Calculated properties

Task: estimate the r²SCAN+rVV10 result for a CuInP2S6-type monolayer of CuGaP2Se6 at the transition state of uniform reversal with its dipole opposite to the polar form's (dipole pointing up, out-of-plane field D/ε0, positive pointing up, clamped ions) (remark: not checked against measurements).
Answer: energy relative to its polar form at -2 V/nm 75.98 meV per 10-atom cell, energy relative to its polar form at -1 V/nm 82.67 meV per 10-atom cell, energy relative to its polar form at -0.4 V/nm 86.75 meV per 10-atom cell, energy relative to its polar form at 0 V/nm 89.49 meV per 10-atom cell, energy relative to its polar form at 0.4 V/nm 92.26 meV per 10-atom cell and energy relative to its polar form at 1 V/nm 96.46 meV per 10-atom cell